DFT results

When Li3LuBr6 (R3) is calculated with DFT (LDA) (remark: doubtful), the mean electron mass is 1.64 m_e.

When Al2Ga2N3P (Cm) is calculated with DFT (LDA) (remark: doubtful: the gap is so narrow that the bands may be inverted), the mean electron mass is 0.22 m_e.

We ran HSE12 on ordered Sn0.375Si0.625 (I-42m) and found that its mean electron mass is 0.26 m_e.

When BaVBiO6 (P312) is calculated with r2SCAN+D3(BJ), the mean electron mass is 0.56 m_e.

When Sr2Lu2Cu2Se3S3 (Cm) is calculated with WC, the mean electron mass is 0.56 m_e.

We ran EV93 on CsBaCO3F (P-6m2) and found that its mean electron mass is 0.58 m_e.

When SnSc4S7 (P-3m1) is calculated with rVV10, the mean electron mass is 2.44 m_e.

We ran mBJ on KAuO2 (potassium aurate) (C2/m) and found that its mean electron mass is 1.30 m_e.